a-Al<sub>2</sub>O<sub>3</sub> (7.2 OH/nm²), Al atom (bonded to H and 2 C, and to O of the surface) of intact adsorbed AlHMe2, surface coverage 0.90 nm⁻² / PBEsol ΔSCF on r2SCAN+rVV10 geometries (remark: its lab check passed, but had no case like this; one small patch, and a learned potential made the glass; the surface is metastable, as it has a lower form; a bond of the surface opens) / ΔBE(Al 2p3/2) vs. the substrate peak -1.37 eV